With HSE06 on r²SCAN+rVV10 geometries, we obtain for an isolated slab with 6 metal-atom layers built from bulk ferroelectric Pca21 Hf$_{0.5}$Zr$_{0.5}$O$_2$ in the (001) orientation (polar axis c, Hf and Zr in alternate planes, at -3% biaxial strain, with 1 × (OH⁻ added on the positive face and H⁺ added on the negative face) per 25 Å² cell) (remark: not checked against measurements; sensitive to the arrangement of H) a vacuum level of the positively polarized surface relative to the negatively polarized surface of -0.59 eV.